## gallium monoarsenide (GaAs) (F-43m, no. 216), substitutional O on the As site at the Ga core of the Lomer edge dislocation, Burgers vector 1/2⟨110⟩, line along ⟨110⟩, glide plane (001), core structure: 5/7 ring, one defect per 16.0 Å of line
dielectric-dependent r²SCAN hybrid on r²SCAN geometries results
remark: the same calculation in r2SCAN missed its lab check in Si; includes the potential of a charged line, which depends on the cell; the crystal between the cell's cores is strongly sheared
dislocation binding energy of the defect with charge +1, positive if attractive: 1.90 eV

## ZrF4 in the amorphous phase, reaction Zr* + 4 F* + SiI4(g) → Zr vacancy + ZrF3I(g) + SiFI3(g) at a top Zr atom (originally bonded to 6 F), 1.39 nm² supercell
r²SCAN+rVV10 results
remark: this method missed its lab check on which materials etch; one site of one small amorphous model
overall ΔE per removed atom: 2.71 eV

## luzonite Ga3AlAs4 (P-43m), Ru on Al's site, an ordered alloy
HSE06 hybrid DFT results
closest ruthenium–arsenic distance, charge state +1: 2.37 angstrom
Ru displacement from the ideal lattice site, charge state +1: 0.01 angstrom
closest ruthenium–arsenic distance, charge state 0: 2.38 angstrom
Ru displacement from the ideal lattice site, charge state 0: 0.12 angstrom
closest ruthenium–arsenic distance, charge state -1: 2.41 angstrom
Ru displacement from the ideal lattice site, charge state -1: 0.01 angstrom

## gallium(III) antimonide (GaSb) (F-43m, no. 216), Te_Sb substitutional defect at a 30° Shockley partial with Ga core, Burgers vector 1/6⟨112⟩, line along ⟨110⟩, glide plane (111), core structure: glide set, with its core atoms paired along the line, one defect per 17.3 Å of line
HSE06 on r²SCAN geometries results
remark: the same calculation in r2SCAN missed its lab check in Si; includes the potential of a charged line, which depends on the cell; an electronic state is unsure
defect–dislocation interaction energy, attraction counted as positive, Fermi energy 0.1 eV above the valence band edge: 0.30 eV
defect–dislocation interaction energy, attraction counted as positive, Fermi energy 0.69 eV above the valence band edge: 0.30 eV

## α-cristobalite SiO2 (101) with silanol number α_OH = 4.9 nm⁻² (single silanols), N atom (in C7H13HfN2; bonded to 2 C and Hf; accepting an H bond from O) of the adsorbed product of the step O-Hf(C5H5)(NMe2)2* + NH3 → O-Hf(C5H5)(NH2)(NMe2)* + HNMe2 (earlier: HfCp(NMe2)3 binds at O-H and loses NMe2 as HNMe2), 0.61 nm⁻² coverage
HSE06 ΔSCF on r²SCAN+rVV10 geometries results
remark: not checked against measurements; the product may have lower forms
N 1s core-level shift (CLS) vs. N bonded to 2 C and Hf in gas-phase CpHf(NMe2)3, averaged over 3 such atoms: 0.73 eV

## the reaction Si3H8* → SiH3SiHSiH3* + H* on Ni/Si-terminated NiSi(111) precovered with 1.9 acac per nm², 1.54 nm² cell, acac: acetylacetonate
optB88-vdW//rev-vdW-DF2 results
remark: the same calculation in rev-vdW-DF2 missed its lab check on clean surfaces' barriers; an adsorbed state may be short-lived
activation barrier relative to the adsorbed reactant: 0.07 eV

## glassy SnO2, reaction Sn-O + H2O → Sn-OH + H-O of one molecule with one Sn-O bond, representative scissile bond of 2.22 Å, attacked Sn center 7-fold coordinated by O, departing O 3-fold by Sn, angled 113° and 139° from that bond
r²SCAN+rVV10 results
remark: this method missed its lab check on reaction energies; a learned potential made the glass; other bonds change too; the search is unsure in glasses with a metal; the attacked bond doesn't fully break
ΔE_r with respect to the isolated gas molecule and the empty glass host (exothermic if < 0): 0.70 eV

## indium gallium zinc oxide (InGaZnO4) (P2/m, no. 10), V_Ga–Al_Ga complex, ordered cations, spin moment of 1 μB in the 0 charge state and 0 μB in the -1 charge state
HISS + one-dimensional multiphonon theory with HSE06 coupling results
remark: one charge is never the lowest (negative U); from an extrapolated curve; other routes probably dominate; such values missed their lab check badly, and real capture can be far faster
hole capture cross-section σ_p at 300 K via direct multiphonon emission, defect charge q = -1 before capture: 1.4e-16 cm²

## hydroxylated α-Al2O3(0001) (15.3 bridging OH/nm²), C atom (in a molecule with no bond to the surface; bonded to 3 H and C) of intact adsorbed SiMe3(OEt), 0.73 nm⁻² coverage
PBEsol ΔSCF on r²SCAN+rVV10 geometries results
remark: its lab check passed, but had no case like this
binding energy E_b of the carbon 1s level with respect to the vacuum level of the surface without adsorbates (calibrated to one measured line): 289.67 eV

## aluminium nitride (AlN), V_N–Ge_Al complex, total magnetization (μB): 1 for q = -1, 0 for q = -2, metastable minimum for q = -2
HISS results
remark: one charge is never the lowest (negative U); a lower electronic state was found; such values missed their lab check
relaxation energy in charge state -1, from the equilibrium geometry of charge state -2: 1.18 eV
dimensionless Huang–Rhys coupling constant S for the defect relaxing in charge state -1 from its charge -2 geometry: 28
ħω_eff, charge state q = -1, along the -1/-2 configuration coordinate: 37 meV
relaxation energy in charge state -2, from the equilibrium geometry of charge state -1: 0.91 eV
dimensionless Huang–Rhys coupling constant S for the defect relaxing in charge state -2 from its charge -1 geometry: 26
ħω_eff, charge state q = -2, along the -1/-2 configuration coordinate: 29 meV

## aluminum-doped ZrO2, monoclinic P21/c polymorph, 12.5% cation-site substitution, 3.12% of O sites vacant as compensation, polar-phase (001) in-plane lattice, ε_∥ = -2%, this phase in its lowest-energy epitaxial orientation, single quasirandom Zr28Al4O62 supercell
GGA-PBEsol results
remark: not checked against measurements; the polar phase is strongly distorted
energy difference from the polar Pca2_1 film, E − E_film(Pca2_1): -40.5 meV per formula unit

## Ti(CH3)Cl3* dissociation to TiCl3* and CH3* on the Al-terminated Al3Ti(110) surface at a precoverage of 17.1 H nm⁻², supercell area of 1.4 nm²
rev-vdW-DF2 results
remark: the saddle has no imaginary mode on a rigid slab; the layer rearranges into a higher form than its reference, and a lower one may exist; the search may have missed a lower arrangement of the layer
Ti-C bond length in the transition state (breaking bond): 2.95 angstrom
net QTAIM charge on the adsorbate in the transition state: -0.92 e
zero-point energy correction to the forward activation energy: 0.00 eV

## monoclinic HfO2 (P21/c), N on O's site next to Y on Hf's site, charge +3, spin 1/2, on the O site with 3 Hf at a mean 2.08 Å, about C1 symmetry, nucleus: O with 4 Hf at 2.12 to 2.26 Å, 2.53 Å from the atom with the most spin
HSE06 hybrid DFT results
Fermi contact hyperfine coupling a_iso of ¹⁷O: -9.56 MHz
axial component of the ¹⁷O hyperfine tensor, (A∥ − A_iso)/2: -3.24 MHz
¹⁷O nuclear quadrupole coupling e²Qq/h: -0.97 MHz
asymmetry of the EFG tensor: 0.65
Voronoi spin population of the atom: 0.018 electrons
integrated s spin density inside the atomic PAW sphere: 0.001 electrons

## amorphous silicon oxycarbide with 9% C and without H, containing one interstitial Co atom, in charge state 0, mean value across supercells
DD-PBE0 on r²SCAN geometries results
remark: not checked against measurements; the glass is a bond-switching model; an electronic state is unsure
energy barrier to migrate 10 Å from the most stable site: 2.72 eV

## transition state no. 3 in the aqueous HF2⁻ reaction that cleaves the homonuclear Si-Si bond of Si(SiH3)F2-SiH3, a silicon cluster model, 2 further explicit waters, etchant at 1 mol/L, associative path; at this point: Si-O forms and 3 H transfers
B3LYP-D4/C-PCM results
Si-Si bond distance (bond to the leaving group): 4.156 angstrom
unsigned wavenumber of the imaginary mode: 634 cm^-1
length of the partially formed Si-O bond: 2.562 angstrom
angle between the forming bond and the leaving-group bond: 96 deg

## germanium (Ge), V_Ge–B_Ge complex, μ_tot(q = -2) = 1 μB, μ_tot(q = -3) = 0 μB
HSE06 hybrid DFT results
remark: the pair isn't bound at some charges; less sure for a partly filled level; depends on the cell's size
mass-weighted atomic displacement between the relaxed -2 and -3 charge states: 1.70 amu^½ Å
peak atomic displacement for the -2/-3 charge-state pair: 0.07 angstrom